DFT results

crystal, space group, system, theory, remark, result
LaHfPO6, P312, in the LaHfSbO6 lattice, HSE12s, -, calculated min. direct gap 4.619 eV
Y3ScBi4O12, Pm, -, r2SCANh, -, calculated min. direct gap 3.434 eV
Hf3TeSeS4, -, isolated sheet, rSCAN, -, calculated min. direct gap 1.705 eV
Cd3ZnTe4, P-43m, -, evGW@r2SCAN, -, calculated min. direct gap 2.010 eV
orthorhombic barium metasilicate, -, -1.2% isotropic strain within the (001) plane, DFT (LDA), -, calculated min. direct gap 4.729 eV
SrCaLa2Ag2Se6, Pm, on the lattice of SrCaLa2Ag2Te6, hybrid DFT (HSE06), -, calculated min. direct gap 2.222 eV
K3GaF6 (tripotassium hexafluorogallate), I4/m, in the K3AlF6 lattice, r2SCAN0, -, calculated min. direct gap 9.898 eV
Cd4GeSiO8, P2/m, on the lattice of Cd4SnSiO8, hybrid DFT (HSE06), -, calculated min. direct gap 2.062 eV
ZrSe2O6, P-3m1, -1.5% isotropic strain within the (0001) plane, DSH, -, calculated min. direct gap 6.784 eV
Au4AlGa3O8, P1, -, evGW0@PBEsol, -, calculated min. direct gap 1.127 eV
ScGaAl2O6, P-3m1, in the ScInAl2O6 lattice, PBE0, -, calculated min. direct gap 5.221 eV
Rb3TaCO8, Cm, -, DFT (PBEsol), -, calculated min. direct gap 3.483 eV
Sn4Pb2S3Te3, P3m1, -, DFT (r2SCAN), -, calculated min. direct gap 0.228 eV
SnZnSSe, R3m, -, HSE06@PBE, -, calculated min. direct gap 1.646 eV
AgAu3Al4O8, R-3m, -, mTASK, -, calculated min. direct gap 1.530 eV
Sc5AgS8, F-43m, -, hybrid DFT (HSE06), -, calculated min. direct gap 2.453 eV
CsRbNa2Cd2O4, C2, -2.4% isotropic strain within the (001) plane, TM, -, calculated min. direct gap 1.335 eV
C16H10HgN4O2, P-1, pressurized to 1 GPa, M06-SX, -, calculated min. direct gap 2.883 eV
C5H4N2O3S2, P-1, -1.2% isotropic strain within the (001) plane, HSE06+D3(BJ), -, calculated min. direct gap 3.264 eV
PbCd5S4Se2, P3m1, -, LDA (VWN), -, calculated min. direct gap 0.501 eV
SiBr4 (silicon(IV) bromide), C2/c, -, HSE06+D3, -, calculated min. direct gap 5.563 eV; median of the optical transition energies 10.40 eV
Ag2SnSSe2, Cmc21, -, r2SCAN0, doubtful, calculated min. direct gap 1.699 eV
C12H6Te6, C2/c, -, HSE06+D3(BJ), -, calculated min. direct gap 1.542 eV; hole conductivity effective mass (directional harmonic mean) 0.889 m₀
Li3BrI2, Imm2, -, DFT (PBEsol), -, calculated min. direct gap 4.194 eV